Task: estimate the r²SCAN result for Zr4PtGa (space group #97).
Answer: unit cell dimension a 6.710 Å, lattice parameter c 5.403 Å, density ρ 8.597 g/cm³ and mean nearest-neighbour (NN) spacing 2.813 Å

Task: estimate the r²SCAN result for SrMoPO2 (space group #123) (at 8 GPa).
Answer: unit cell dimension a 3.979 Å, lattice parameter c 4.711 Å, density ρ 5.491 g/cm³, mean nearest-neighbour (NN) spacing 2.227 Å, minimum first-shell coordination distance d_min of Sr 2.813 Å and maximum distance from Sr to its first-shell neighbors 3.083 Å